Computed values

Compound & Symmetry & System & Theory & Calculated band gap [eV] & lab value \\
\hline
ordered GaAs₀.₆Sb₀.₄ & I-4m2 & on the lattice of In5As3Sb2 & hybrid DFT (HSE06) & 0.0 & GaAs0.6Sb0.4 (alloy, F-43m): band gap 0.95 eV (298 K, E0 transition; flash-evaporated films and bulk samples, optical measurement) \\
barium hexafluorosilicate (BaSiF₆) & R-3m & +3% uniaxial strain along [0001] & HISS & 11.2 & - \\
Na2AgCl3 & Immm & +2% biaxial strain in the (001) plane, other dimensions held & DFT (r2SCAN) & 3.1 & - \\
cadmium sulfate (CdSO₄) & Pmn2₁ & on the lattice of MgSO4 & DD-r2SCANH & 8.0 & - \\
Ti₄C₂AsP & P-6m2 & - & hybrid DFT (HSE06) & 0.0 & - \\
Ti₃Mo₂ & R-3m & - & HISS & 0.0 & - \\
BaSr₂Tl₃S₃Cl₃ & Cm & +2% biaxial strain in the (001) plane & M06-2X & 5.2 & - \\
SrTaP₂O₈ & C2/m & +2% biaxial strain in the (001) plane, other dimensions held & hybrid DFT (HSE06) & 0.0 & - \\
LaTiCu2Ga & I-4m2 & - & hybrid DFT (HSE06) & 0.0 & - \\
ZrCu2Ga & Fm-3m & -1.5% uniaxial strain along [111] & HISS+SOC & 0.0 & - \\
BeCd₂Se₃ & Cc & - & hybrid DFT (HSE06) & 2.3 & - \\
Ba₂TaVN₆ & Amm2 & - & hybrid DFT (HSE06) & 0.7 & - \\